[r2SCAN+rVV10] Na2Li4VSbS8 (P-42m): density = 2.42 g/cm³, cohesive energy = 3.67 eV/atom
[r2SCAN] Co10Te3 (P63/mmc): bulk modulus = 80 GPa